Al(C2H5)2Cp adsorbed on Al/Cu-terminated θ-CuAl2(101) by r²SCAN+rVV10//rev-vdW-DF2 (remark: the same calculation in rev-vdW-DF2 missed its lab check on binding energies) => adsorption Gibbs free energy ΔG_ads(T, p) at T = 200 °C and p = 10 Pa, harmonic approximation -0.20 eV, adsorption Gibbs free energy ΔG_ads(T, p) at T = 300 °C and p = 10 Pa, harmonic approximation 0.08 eV, adsorption Gibbs free energy ΔG_ads(T, p) at T = 400 °C and p = 10 Pa, harmonic approximation 0.36 eV
Hdmap adsorbed on Al/Cu-terminated η2-CuAl(001) (axes b < c < a), Hdmap: 1-dimethylamino-2-propanol by optB88-vdW//rev-vdW-DF2 (remark: the same calculation in rev-vdW-DF2 missed its lab check on binding energies) => adsorption Gibbs free energy ΔG_ads(T, p) at T = 200 °C and p = 10 Pa, harmonic approximation -0.15 eV, adsorption Gibbs free energy ΔG_ads(T, p) at T = 300 °C and p = 10 Pa, harmonic approximation 0.14 eV, adsorption Gibbs free energy ΔG_ads(T, p) at T = 400 °C and p = 10 Pa, harmonic approximation 0.42 eV
Al[CH3C(NCH3)2]Cl2 adsorbed at the Al-terminated (10-11) facet of Ni2Al3, Me-amd: N,N'-dimethylacetamidinate by optB88-vdW//rev-vdW-DF2 (remark: the same calculation in rev-vdW-DF2 missed its lab check on binding energies) => adsorption Gibbs free energy ΔG_ads(T, p) at T = 200 °C and p = 10 Pa, harmonic approximation -1.13 eV, adsorption Gibbs free energy ΔG_ads(T, p) at T = 300 °C and p = 10 Pa, harmonic approximation -0.77 eV, adsorption Gibbs free energy ΔG_ads(T, p) at T = 400 °C and p = 10 Pa, harmonic approximation -0.42 eV
Al(C2H5)2(EtCp) adsorbed on Al-terminated NiAl(100) by r²SCAN+rVV10//rev-vdW-DF2 (remark: the same calculation in rev-vdW-DF2 missed its lab check on binding energies; an adsorbate's ring lies on the surface, and has nearly left its metal; some starts fell apart, so it may be short-lived) => adsorption Gibbs free energy ΔG_ads(T, p) at T = 200 °C and p = 10 Pa, harmonic approximation -1.49 eV, adsorption Gibbs free energy ΔG_ads(T, p) at T = 300 °C and p = 10 Pa, harmonic approximation -1.15 eV, adsorption Gibbs free energy ΔG_ads(T, p) at T = 400 °C and p = 10 Pa, harmonic approximation -0.81 eV
Al(C2H5)2Cl adsorbed on the Al-terminated RuAl(100) surface by rev-vdW-DF2 (remark: this method missed its lab check on binding energies) => adsorption Gibbs free energy ΔG_ads(T, p) at T = 300 °C and p = 10 Pa, harmonic approximation -0.22 eV, adsorption Gibbs free energy ΔG_ads(T, p) at T = 400 °C and p = 10 Pa, harmonic approximation 0.07 eV
Rh(100) with adsorbed RhCl(CO)2 by rev-vdW-DF2 (remark: this method missed its lab check on binding energies; some starts fell apart, so it may be short-lived) => adsorption Gibbs free energy ΔG_ads(T, p) at T = 200 °C and p = 10 Pa, harmonic approximation -2.66 eV, adsorption Gibbs free energy ΔG_ads(T, p) at T = 300 °C and p = 10 Pa, harmonic approximation -2.38 eV, adsorption Gibbs free energy ΔG_ads(T, p) at T = 400 °C and p = 10 Pa, harmonic approximation -2.11 eV
SiBrI3 adsorbed on the Si-terminated Mo5Si3(110) surface by RPBE//rev-vdW-DF2 (remark: the same calculation in rev-vdW-DF2 missed its lab check on binding energies) => adsorption Gibbs free energy ΔG_ads(T, p) at T = 200 °C and p = 10 Pa, harmonic approximation 0.73 eV, adsorption Gibbs free energy ΔG_ads(T, p) at T = 300 °C and p = 10 Pa, harmonic approximation 1.00 eV, adsorption Gibbs free energy ΔG_ads(T, p) at T = 400 °C and p = 10 Pa, harmonic approximation 1.28 eV